Simulation summary

compound & space group & system & theory & result \\
\hline
cubic dipalladium silicide (Pd$_2$Si) & Fm$\bar{3}$m & - & r2SCAN & lowest Γ-point phonon frequency excluding acoustic modes (imaginary reported as negative) 188.5 cm-1 \\
cubic RuSi$_2$ & Fm$\bar{3}$m & - & PBEsol & lowest Γ-point phonon frequency excluding acoustic modes (imaginary reported as negative) 267.1 cm-1 \\
BiSbO4 & Cmmm & -0.8% biaxial strain in the (001) plane & PBEsol & lowest Γ-point phonon frequency excluding acoustic modes (imaginary reported as negative) 53.13 cm-1; one-third of the trace of the high-frequency dielectric tensor 6.413; zero-frequency electronic refractive index (directional average) 2.532 \\
trigonal Ga$_3$InAl$_2$As$_6$ & P31m & +1.6% (0001) biaxial strain, out-of-plane dimension fixed & GFN1-xTB (tight binding) & lowest Γ-point phonon frequency excluding acoustic modes (imaginary reported as negative) 38.66 cm-1 \\
CrRuAs2 & Pmc21 & - & MACE-MPA-0 (machine-learned potential) & lowest Γ-point phonon frequency excluding acoustic modes (imaginary reported as negative) 82.72 cm-1 \\
cubic TiMg$_4$SiO$_8$ & F$\bar{4}$3m & - & PBEsol & lowest Γ-point phonon frequency excluding acoustic modes (imaginary reported as negative) 183.9 cm-1; one-third of the trace of the high-frequency dielectric tensor 3.493; zero-frequency electronic refractive index (directional average) 1.869; birefringence (n$_e$ − n$_o$) 0.000 \\
fluorite-type CoSi2 & Fm-3m & +1% biaxial strain in the (001) plane & PBEsol & lowest Γ-point phonon frequency excluding acoustic modes (imaginary reported as negative) 327.5 cm-1 \\
trigonal AlGa$_3$In$_2$P$_6$ & P3m1 & - & SevenNet-l3i5 (machine-learned potential) & lowest Γ-point phonon frequency excluding acoustic modes (imaginary reported as negative) 40.65 cm-1 \\